DFT results

Within r2SCAN+SOC, electrons in Ba(AsF6)F [P-1] is found to have a Seebeck coefficient at 900 K (doping 1e+18 per cm³) of -637 μV/K, a Seebeck coefficient at 900 K (doping 1e+19 per cm³) of -439 μV/K, a Seebeck coefficient at 900 K (doping 1e+20 per cm³) of -246 μV/K and a Seebeck coefficient at 900 K (doping 1e+21 per cm³) of -80 μV/K.